First-principles data

r2SCAN meta-GGA run on Ag2Cr3NiSe8 (R-3m) finished: log moment slope with log volume = 0.96, hydrostatic bulk modulus = 73.5 GPa
r2SCAN meta-GGA run on HfCoAl (P-62m) finished: log moment slope with log volume = 2.99, hydrostatic bulk modulus = 148 GPa
r2SCAN meta-GGA run on InMnNiRh (F-43m) finished: log moment slope with log volume = 0.35, hydrostatic bulk modulus = 158 GPa
r2SCAN meta-GGA run on TaCo2Rh (P4/mmm) finished: log moment slope with log volume = 2.00, hydrostatic bulk modulus = 218 GPa
r2SCAN meta-GGA run on MnNiRhGe (I-4m2) finished: log moment slope with log volume = 0.55, hydrostatic bulk modulus = 184 GPa
r2SCAN meta-GGA run on FeGe2Y6 (P-62m) finished: log moment slope with log volume = 0.69, hydrostatic bulk modulus = 62.4 GPa
r2SCAN meta-GGA run on MnTi (Pm-3m) finished: log moment slope with log volume = 3.22, hydrostatic bulk modulus = 81.4 GPa
r2SCAN meta-GGA run on Cr8GaS16Zn3 (R3m) finished: log moment slope with log volume = 0.56, hydrostatic bulk modulus = 91.4 GPa